DFT results

- Cd3S2Te in P3m1: PBEsol heat of formation -0.5 eV/atom
- In4As3Sb in P-4m2: r²SCAN+SOC heat of formation -0.3 eV/atom